{"compound": "(101) surface of α-cristobalite SiO2 with a single-silanol density of 4.9 nm⁻²", "system": "etch step (*O)3SnF + HF(g) → (*O)2SnF2···*OH (HF adding across the Sn-O back bond; Sn in place of the reacting Si atom), supercell cross-section 1.63 nm²", "method": "RPBE//r²SCAN+rVV10", "remark": "r2SCAN+rVV10 missed its lab check on barriers; the product has a lower form", "E_a,rev [eV]": 0.44}
{"compound": "Cu(111) + 18.2 Br/nm² (adsorbed on the bare surface)", "system": "reaction HBr(g) → Br(surface) + 1/2 H2(g), 0.66 nm^2 surface supercell", "method": "RPBE//r²SCAN+rVV10", "remark": "r2SCAN+rVV10 missed its lab check; a lower structure may exist; a rebuilt layer, which a real surface needn't reach", "cumulative average reaction energy up to this coverage, starting from zero [eV]": -0.08}
{"compound": "splitting of adsorbed H2 into 2 adsorbed hydrogen atoms on the molybdenum (321) surface carrying 3.0 (CH3)3CN species per square nanometer", "system": "cell cross-section 1.67 nm^2", "method": "RPBE//rev-vdW-DF2", "remark": "the layer rearranges into a higher form than its reference, and a lower one may exist; an adsorbed state may be short-lived; it may split as it lands; the layer has a lower arrangement that the search missed; the search may have missed a lower arrangement of the layer; the reactant is unbound in this method, so this means little", "energy barrier for the surface reaction from the adsorbed initial state [eV]": 0.01}
{"compound": "the reaction AlClI2* → AlI2* + Cl* on Al/Cu-terminated θ-CuAl2(101)", "method": "rev-vdW-DF2", "remark": "this method puts whole depositions too far uphill", "reaction energy with each species adsorbed separately [eV]": 0.11}
{"compound": "polar orthorhombic (Pca21) HfO2 with Sn on 6.25% of the cation sites", "system": "clamped to the polar phase's (111) plane at 0% biaxial strain, in its own lowest orientation, one quasi-random Hf30Sn2O64 cell", "method": "r2SCAN", "remark": "not checked against measurements", "shortest edge length of the pseudo-cubic unit cell [Å]": 5.024, "middle pseudocubic lattice parameter [Å]": 5.059, "longest edge of the pseudocubic cell [Å]": 5.257}
{"compound": "barium tin oxide", "space_group": "Pm-3m", "system": "cubic perovskite, uniaxial tension along [100], lateral stresses relaxed", "method": "r2SCAN", "true stress at 1% elongation [GPa]": 2.37, "true stress at 2.5% elongation [GPa]": 5.53, "true stress at 5% elongation [GPa]": 9.84}
{"compound": "Al3Ir", "space_group": "P63/mmc", "system": "free-standing 0.95 nm diameter [2-1-10] nanowire, 20 atoms per repeat, as Al15Ir5", "method": "PBEsol on rescaled r²SCAN geometries", "electronic density of states at the Fermi energy, N(E_F) [states/(eV atom)]": 0.440}
{"compound": "ferroelectric LN", "system": "selenium substituting for oxygen (Se_O)", "method": "HSE06", "distance between Se and its nearest neighbor O in the +4 charge state [Å]": 1.77, "selenium displacement from the lattice site in the +4 charge state [Å]": 1.63, "distance between Se and its nearest neighbor O in the +2 charge state [Å]": 1.83, "selenium displacement from the lattice site in the +2 charge state [Å]": 0.72, "distance between Se and its nearest neighbor Li in the 0 charge state [Å]": 2.27, "selenium displacement from the lattice site in the 0 charge state [Å]": 0.42}
{"compound": "a free-standing (001) film of 6 cation layers cut from antipolar orthorhombic (Pbca) ZrO2", "system": "indexed on a 10.1 × 5.3 × 5.1 Å cell, bare, doped with 2 Gd for Zr and 1 O vacancy per 53 Å² cell, dopants in the second cation layer", "method": "r²SCAN on r²SCAN+rVV10 geometries", "remark": "not checked against measurements", "dissolution energy of bixbyite Gd2O3 with displaced host cations forming monoclinic ZrO2 [eV per Gd]": -0.318, "doping-induced shift of the dopant-side vacuum level relative to the far-side vacuum level [eV]": 1.11}
{"compound": "ruthenium monoaluminide", "space_group": "Pm-3m", "system": "random substitution of ruthenium by rhodium, 25.0 defects per 100 lattice sites, i.e. 50% of the Ru sublattice", "method": "r²SCAN on PBEsol geometries", "electronic density of states at the Fermi energy, N(E_F) [states/(eV atom)]": 0.34}
{"compound": "ZrN", "space_group": "Fm-3m", "system": "Be migration by the vacancy mechanism, on N's site, paired with a vacancy of N", "method": "r2SCAN", "beryllium Bader net charge in the minimum-energy state [e]": -1.13, "m_Be, lowest-energy state [μB]": 0, "ground-state relaxation volume [Å³]": 7.2, "shortest Be-Zr distance in the lowest-energy state [Å]": 2.31}
{"compound": "LaF3(0001) facet", "system": "ligand transfer F* + BCl3 → Cl* + BFCl2, which hands Cl to a top La atom (originally bonded to 9 F; already with 1 Cl in place of as many F), 1.33 nm^2 surface supercell", "method": "r²SCAN+rVV10", "remark": "this method missed its lab check on barriers; a lower path may exist; other bonds change too", "activation barrier relative to the adsorbed state [eV]": 0.54, "saddle-point energy relative to the separated reactants [eV]": -0.74, "activation energy of the reverse reaction, measured from the adsorbed products [eV]": 0.41}
{"compound": "reaction cyclo[C(CH2CH3)CH2CH2CHCH]* → EtCpH* + H* on Al-terminated Ni2Al3(10-11)", "system": "EtCpH: 1-ethylcyclopentadiene", "method": "harmonic transition-state theory on rev-vdW-DF2", "remark": "this method missed its lab check on barriers", "log10 of the forward rate constant in s⁻¹ at 200 °C": 2.8, "log10 of the forward rate constant in s⁻¹ at 300 °C": 4.6, "log10 of the forward rate constant in s⁻¹ at 400 °C": 5.9, "common logarithm of the rate constant of the back reaction in s⁻¹ per site, at 300 °C and unit coverages": 3.5}
{"compound": "monoclinic zirconium oxide", "system": "hydrogen–lanthanum complex (H_i–La_Zr), charge -2, atom: O with 2 Zr at 1.99 to 2.12 Å, 1 La at 2.29 Å and 1 O at 2.44 Å, 2.3 Å from the defect", "method": "r²SCAN ΔSCF", "remark": "such values missed their lab check", "oxygen 1s core-electron binding energy minus its value at the same site in the defect-free lattice [eV]": -0.85, "O 1s core-level binding energy shift relative to the average over O sites in the perfect crystal [eV]": -1.07, "initial-state contribution to the O 1s core-level shift relative to the same site in the perfect crystal [eV]": -0.76, "screening contribution to the O 1s binding-energy shift with respect to the corresponding site in the pristine crystal [eV]": -0.09}
{"compound": "near-interface O vacancy in SiO2/Si(001)", "system": "0.1 Å into the Si from interface 1, total charge 0, reaction: Si-Si + HCl → Si-Cl + H-Si", "method": "r²SCAN+rVV10 + transition-state theory with a kT/h prefactor", "remark": "one path at one site in one model; not checked against measurements", "base-10 logarithm of the zero-point-corrected forward rate in s⁻¹ at 125 °C": 0.3, "base-10 logarithm of the zero-point-corrected forward rate in s⁻¹ at 400 °C": 5.7, "common logarithm of the zero-point-corrected back-reaction rate in s⁻¹ at 125 °C": 4.4, "common logarithm of the zero-point-corrected back-reaction rate in s⁻¹ at 400 °C": 8.1}
{"compound": "hafnon (hafnium orthosilicate)", "system": "manganese substituting for hafnium (Mn_Hf), charge +1, spin 2, about Cs symmetry, nucleus: Hf with 8 O at 2.06 to 2.38 Å, 3.9 Å from the atom with the most spin", "method": "r²SCAN on HSE06 geometries", "remark": "hardly checked against measurements for such a metal; the ground state is unsure; the isotropic part lacks core polarization", "isotropic component of the ¹⁷⁷Hf hyperfine tensor [MHz]": -3.19, "¹⁷⁷Hf anisotropic hyperfine parameter b (A∥ = a + 2b) [MHz]": -0.06}
{"compound": "monoclinic hafnium dioxide", "system": "sulfur–magnesium complex (S_O–Mg_Hf), lowest formation energy configuration for each q", "method": "HSE06", "remark": "not checked against measurements", "lowest principal value of the defect elastic dipole, q = -2, Fermi energy at the valence-band maximum (expansion positive) [eV]": -0.4, "intermediate principal value of the elastic dipole tensor (positive = expansive) for charge state -2, Fermi level at the VBM [eV]": 14.7, "maximum eigenvalue of the elastic dipole tensor P_ij for q = -2 and E_F = E_VBM (positive = expansive) [eV]": 19.6}
{"compound": "nitrogen vacancy near the a-Al2O3/a-Si3N4 interface", "system": "interface 2, depth 1.8 Å into a-Si3N4, 3 silicon neighbors", "method": "r2SCAN", "remark": "one site in one model; one charge is only metastable; the glass itself may hold the carrier; the same calculation in HSE06 missed its lab check", "+2/+1 trap level above the valence band edge of amorphous Si3N4 [eV]": -0.06}
{"compound": "tetragonal (P42/nmc) HfO2 with La on 6.25% of the cation sites, compensating vacancies on 1.56% of the O sites and uncompensated vacancies on 3.12% of the O sites", "system": "stress-free, one quasi-random Hf30La2O61 cell", "method": "HSE06 on r²SCAN+rVV10 geometries", "remark": "not checked against measurements; the tetragonal cell is distorted, and is tetragonal only on average", "calculated band gap E_g (counting any defect levels) [eV]": 1.8}
{"compound": "bilayer of PtSSe (Se-Pt-S from the bottom) on H-MoTe2 in AbA BaC stacking", "system": "site order bottom to top, uppercase = anion, coherently strained layers", "method": "rev-vdW-DF2", "remark": "not checked against measurements; sensitive to the choice of valence shells", "d_int (distance between the layers' facing atomic planes) [Å]": 3.247}
{"compound": "reaction Ru(dmbd)(CO)3* → Ru(dmbd)(CO)2* + CO* on Ru(10-15) precovered with 11.8 H per nm²", "system": "1.69 nm² cell, dmbd: 2,3-dimethylbutadiene", "method": "harmonic transition-state theory on RPBE//rev-vdW-DF2", "remark": "an adsorbed state may be short-lived; it may split as it lands; may be too fast, as any rise to the separated fragments isn't counted; the reactant is unbound in this method, so this means little", "log10 of the forward rate constant in s⁻¹ at 200 °C": 11.4, "log10 of the forward rate constant in s⁻¹ at 300 °C": 11.5, "log10 of the forward rate constant in s⁻¹ at 400 °C": 11.6}
{"compound": "wurtzite aluminium nitride", "space_group": "P63mc", "system": "magnesium–magnesium complex (Mg_Al–Mg_Al), charge 0, spin 1, about Cs symmetry, nucleus: Al with 4 N at 1.87 to 1.91 Å, 2.93 Å from the atom with the most spin", "method": "PBEsol on HSE06 geometries", "remark": "the isotropic part lacks core polarization", "²⁷Al isotropic hyperfine coupling constant [MHz]": -4.94, "²⁷Al dipolar hyperfine coupling b (A_∥ = a_iso + 2b) [MHz]": 0.50}
{"compound": "bare β-Ga2O3(010)", "system": "ordered monolayer of the alcohol C18H38O (R-OH → RO* + H*, R = octadecyl, H* on a surface anion), 1.46 molecules per nm², 1 per cell", "method": "r²SCAN+rVV10 on rev-vdW-DF2 geometries", "remark": "not checked against measurements; the uncoated surface has a lower, rebuilt form; includes a rearrangement of the surface", "grafting energy per molecule from the vapour onto the ungrafted surface (favourable when negative) [eV]": -4.05}
{"compound": "fluorinated monoclinic HfO2(-111), with 18.3 F per nm²", "system": "reaction Hf* + 4 F* + 3 H2O(g) → Hf vacancy + HfF(OH)3(g) + 3 HF(g) at a top Hf atom (originally bonded to 6 F; already out on the surface, 6.3 Å from its lattice site), in a rebuilt form of the surface, 1.31 nm² cell", "method": "RPBE//r²SCAN+rVV10", "remark": "r2SCAN+rVV10 missed its lab check on which materials etch; the surface has many rebuilt forms, and lower ones may exist; the surface is metastable, as it has a lower form", "overall reaction energy per atom removed [eV]": 2.62}
{"compound": "interstitial Na atom in the vicinity of the SiO2/Si3N4 interface", "system": "depth of 4.4 Å in amorphous Si3N4 from interface 2, 4 N neighbor(s) in charge state +1, 4 N neighbor(s) in charge state -1", "method": "HISS", "remark": "one site in one model; a metastable level in HSE06; the same calculation in HSE06 missed its lab check", "+1/0 trap level above the valence band edge of amorphous Si3N4 [eV]": 3.45, "0/-1 trap level above the valence band edge of amorphous Si3N4 [eV]": 2.16}
{"compound": "gaseous MnCp(CO)2(PF3)", "system": "name: dicarbonyl(cyclopentadienyl)(trifluorophosphine)manganese", "method": "binary-encounter-Bethe (BEB) theory on Hartree-Fock orbitals with an ωB97M-V threshold", "remark": "not checked against measurements; its ionization threshold is unsure", "total electron impact ionisation cross-section at 50 eV [Å²]": 20.1, "total electron impact ionisation cross-section at 70 eV [Å²]": 22.6, "total electron impact ionisation cross-section at 100 eV [Å²]": 23.3, "total electron impact ionisation cross-section at 200 eV [Å²]": 20.2, "total electron impact ionisation cross-section at 500 eV [Å²]": 12.8, "total electron impact ionisation cross-section at 1000 eV [Å²]": 7.99}
{"compound": "clean Ag(111) single-crystal surface", "system": "ordered monolayer of the sulfonic acid C4H10O3S (R-SO3H → RSO3* + ½ H2, R = butyl), 3.47 molecules/nm², 1 per cell", "method": "BEEF-vdW on rev-vdW-DF2 geometries", "remark": "this kind of calculation missed its lab check; such changes were mostly too negative", "work function difference (coated minus uncoated) [eV]": -0.55}
{"compound": "a-In–Ga–Zn–O with cation ratio In:Ga:Zn = 1:3:6", "system": "Ga atom (bonded to 5 O; 3.74 Å from the defect) at an O vacancy holding two H (charge +2; as one H on metal and a hydroxyl; the missing O was bonded to 2 Ga and 1 Zn; nearest metals Ga at 1.8 Å, Ga at 1.9 Å, Zn at 2.6 Å, Zn at 3.2 Å and Ga at 3.4 Å)", "method": "HSE06 on r²SCAN geometries", "remark": "such values missed their lab check; a learned potential made the glass", "NQCC C_Q for Ga-71 [MHz]": -18.7}
{"compound": "one Mn atom on free-standing pristine monolayer h-BN, at 6% biaxial tension", "system": "as-landed position, N_sheet = 72 with PBC", "method": "HSE06+rVV10 on r²SCAN+rVV10 geometries", "E_HOMO vs. vacuum level on the side with the atom [eV]": -4.61, "energy of the lowest unoccupied state referenced to the atom-side vacuum level [eV]": -1.56}
{"compound": "amorphous Al2O3 film on a β-Ga2O3(-201) substrate", "system": "O atom (bonded to 3 Al at 1.80 to 1.88 Å; 2.7 Å from the defect's centre; 1.4 Å into the amorphous Al2O3 from the interface) at an O vacancy with added 2 F (charge 0; 0.9 Å into the amorphous Al2O3 from the interface) in a stack", "method": "PBEsol ΔSCF on HSE06 geometries", "remark": "atoms' shifts narrowly missed their lab check; one small model of the interface; the glass has partly ordered; includes this model's interface dipole", "ΔBE of the O 1s level relative to the mean β-Ga2O3 line without the defect [eV]": -0.22, "initial-state part of the O 1s shift (relative to the mean line inside the β-Ga2O3 without the defect) [eV]": -1.15, "final-state (screening) part of the O 1s shift (relative to the mean line inside the β-Ga2O3 without the defect) [eV]": 0.93}
{"compound": "Al(CH3)2 + Ti(CH3)Cl3 → Al(CH3)2Cl + Ti(CH3)Cl2 reaction with all species adsorbed on Al-terminated Al3Ti(110)", "method": "rev-vdW-DF2", "remark": "this method puts whole depositions too far uphill; an adsorbate has partly split", "reaction energy with each species adsorbed separately [eV]": 0.45}
{"compound": "homogeneous gas-phase protolytic reaction between TiI4 and PH3 producing Ti(PH2)I3 and HI", "method": "r²SCAN-D4//ωB97X-D3(BJ)", "remark": "the same calculation in ωB97M-V missed its lab check on activation energies", "298 K activation enthalpy for the singlet channel measured from the separated-reactant asymptote [kJ mol⁻¹]": 137.0}